Simulation summary

## monoclinic RbWBr6 (C2/c)
r2SCAN+U+rVV10 results
total magnetic moment per atom: 0.1 μ_B/atom

## La3Bi2Sb (Immm)
r2SCAN+rVV10 results
barycentre of the filled part of the Bi 6p band referenced to the Fermi energy: -1.63 eV
5s orbital population per Sb atom (occupied states): 1.5
barycentre of the filled part of the Sb 5s band referenced to the Fermi energy: -8.57 eV
5p orbital population per Sb atom (occupied states): 3.8
barycentre of the filled part of the Sb 5p band referenced to the Fermi energy: -1.76 eV